Computed values

Task: estimate the B2GP-PLYP-D3(BJ)//ωB97X-D3(BJ) result for the gas-phase dissociative electron attachment e⁻ + ZnEt(OtBu) → Zn(OtBu) + C2H5⁻ (remark: not checked against measurements).
Answer: reaction threshold energy from thermochemistry at 0 K 3.25 eV

Q: What does HISS give for one absorbed water molecule (undissociated or split into a hydroxyl pair) in an amorphous oxide with cation ratio In:Ga:Zn = 1:1:4 (at a site beside a void where it rests at charge 0 as two hydroxyls, with O bonded to Zn at 2.11 Å, In at 2.26 Å, and O bonded to Zn at 1.97 Å, Zn at 2.08 Å, Zn at 2.18 Å, Fermi level at the conduction band minimum, against water vapour) (remark: a learned potential made the glass; not checked against measurements, and a related check on crystals missed; without dispersion; one site in one model; includes a lasting rearrangement of the glass)?
A: The formation energy of the defect in the 0 charge state is -1.19 eV.

Task: estimate the harmonic transition-state theory on rev-vdW-DF2 result for the decomposition of chemisorbed or physisorbed SiF2CH3 to surface-bound SiFCH3 and F on Co/Si-terminated CoSi(100) (remark: this method missed its lab check on barriers; no saddle was found on the path).
Answer: log10(k_f/s⁻¹) at 200 °C 8.8, log10(k_f/s⁻¹) at 300 °C 9.7 and log10(k_f/s⁻¹) at 400 °C 10.4

Task: estimate the ωB97M-V/SMD//B3LYP-D4 with no outer waters result for the complex formation equilibrium C2H3N3 + [Fe(H2O)6]²⁺ ⇌ [Fe(C2H3N3)(H2O)5]²⁺ + H2O in aqueous medium (ligand, in any protonation state: 1,2,4-triazole) (remark: this method missed its lab check; the method's mean absolute error on like measurements is 8.1 log units).
Answer: log₁₀ K_bind (25 °C) 1.7 and standard free energy of reaction (ΔG°_r, 25 °C) -9.4 kJ mol⁻¹

Q: What does r²SCAN on r²SCAN+rVV10 geometries give for intact adsorbed HfF4 on TiN(111) covered by 2/3 ML O + 1/3 ML OH, both on the N sites that continue the bulk lattice (θ = 1.08 nm⁻²) (remark: an idealized termination)?
A: The work function (WF) of the surface with the adsorbed species is 5.18 eV.

Q: What does r²SCAN give for the Ni vacancy on Ni/Si-terminated fluorite NiSi2(110) (unreconstructed surface) (remark: this method missed its lab check on pure metals' adatoms; its lowest form is Si vacancy plus Si on Ni's site; a lower path may exist; this ideal face wouldn't be stable in equilibrium)?
A: The diffusion barrier E_m along [-110] is 1.47 eV and the E_saddle (along [-110], relative to the unreconstructed defect) is 1.30 eV.

Task: estimate the DFT-LDA result for vacancy-compensated Be-doped Hf0.5Zr0.5O2 (monoclinic, P21/c) with 6.25% Be on cation sites and 3.12% vacancies on O sites (fully relaxed, single Hf15Zr15Be2O62 SQS) (remark: not checked against measurements).
Answer: shortest axis of the pseudocubic unit cell 5.082 Å, intermediate pseudo-cubic cell parameter 5.120 Å and longest edge of the pseudocubic cell 5.256 Å

Task: estimate the r²SCAN+rVV10 result for the C54 TiSi2(001) / one sheet of h-BN / C54 TiSi2(001) junction (listed from the bottom up, matched at 1:4:1 surface cells, strained by up to 2.8%, each crystal's close-packed rows turned from the last one's by 29° then 29°, with a the shortest axis and c the longest, taking the sheet's zigzag rows) (remark: an idealized interface).
Answer: interlayer spacing (between the h-BN and the upper TiSi2) 2.98 Å, shortest B-Si distance (between the h-BN and the upper TiSi2) 3.06 Å, shortest B-Ti distance (between the h-BN and the upper TiSi2) 3.22 Å, shortest N-Si distance (between the h-BN and the upper TiSi2) 3.33 Å and shortest N-Ti distance (between the h-BN and the upper TiSi2) 2.63 Å